DFT results

formula	space group	case	theory	remark	result
Au₂Ca₂AsSb	P3m1	-	r2SCAN	doubtful: it includes the strain energy of another functional's geometry	energy of formation -0.9 eV/atom
InCsF₃	R3̄	-	HSE06	-	calculated widest gap near the Fermi level 4.059 eV; calculated gap between filled and empty levels 4.059 eV
Cd₂NaCsSb₂	P3̄m1	(112̄0) facet, 12.1 Å slab	PBEsol	-	electron affinity 3.3 eV
Na3Ca2BiO6	Fddd	neutral Ca vacancy, 24-atom cell	WC	-	net spin moment of the cell 2 μB; largest spin moment on one atom 0.304 μB
AlPt₆Ta	P4/mmm	germanium replacing aluminum (Ge(Al)), 1/4 substitution	PBEsol	-	density of states within about 0.4 eV of the Fermi level 0.393 states/eV per atom
SnFeNbLi	F4̄3m	ruthenium replacing iron (Ru(Fe)), 1/8 substitution	DD-RSH-CAM	-	calculated widest gap near the Fermi level 0.569 eV; calculated gap between filled and empty levels 0.569 eV
Bi₂AgPt	P3̄m1	(101̄0) facet, 7.7 Å slab	HSE06	-	calculated band gap 0.0 eV
NiRh₃	I4/mmm	-	r2SCAN	-	density of states within about 0.2 eV of the Fermi level 1.121 states/eV per atom; mean Fermi velocity 3.680 10⁵ m/s; spin polarisation near the Fermi level -24.18 %; largest spin moment on one atom 0.939 μB
CdMgBaPAs	Cmc2₁	-	HSEsol	-	calculated band gap 0.7 eV
Ca₆Ba	R3̄	(101̄0) facet, 14.2 Å slab	PBEsol	-	surface energy 0.5 J/m2
Ba3O	Cmme	(110) surface, 12.0 Å film	HSE06	-	calculated band gap 0.0 eV
AgCu₃Cs₄O₄	Fmm2	-	HSE06	-	shear modulus (Hill average) 8.71 GPa; Young's modulus (Hill average) 23.33 GPa; energy of mixing from CsAgO and CsCuO in the I4/mmm structure -0.165 meV/atom; Poisson's ratio (Hill average) 0.340; longitudinal speed of sound in a polycrystal 2.730 km/s; transverse speed of sound in a polycrystal 1.345 km/s
theta-Al2Cu	I4/mcm	neutral Cu vacancy, 24-atom cell	AM05	-	density of states within about 0.4 eV of the Fermi level 0.361 states/eV per atom
GaCr₂N	R3m	(112̄0) facet, 8.5 Å slab	HSEsol	-	net moment 1.2 μB/atom
AlTaTi	P6₃/mmc	(101̄0) facet, 11.8 Å slab	r2SCAN+rVV10	-	work function 4.0 eV
Sc₃S₄	P1̄	bromine replacing sulfur (Br(S)) (5-fold site), 1/16 substitution	r2SCAN+D3(BJ)	doubtful: it includes the strain energy of another functional's geometry	substitution energy 1.4 eV